intermetallic Ti$_2$RhCuAl$_8$ [#123], Al-site Hg (next to 5 Al, 2 Rh and 2 Ti), 1 in 16
functional: hybrid DFT (HSE06)
density of states within about 0.4 eV of the Fermi level: 0.375 states/eV per atom